At the mBJ level, dibismuth trimolybdenum dodecaoxide (space group P2<sub>1</sub>/c) (on the r2SCAN structure) shows a calculated direct gap E<sub>g</sub>^dir of 3.17 eV. As measured, Bi2Mo3O12 (P21/c) has a band gap of 2.88 eV.